Computed values

hydroxylated α-Al₂O₃(0001) with 15.3 bridging OH/nm², after substitution of 0.7 OH/nm² by F, A = 1.37 nm² per surface cell; r²SCAN+rVV10 (remark: from a provisional projection); mean ICOHP of the intact back bonds to O before the modification (surface Al bonded to 1 F of the added atoms) -4.79 eV; mean ICOHP of the intact back bonds to O after the modification (surface Al bonded to 1 F of the added atoms) -4.88 eV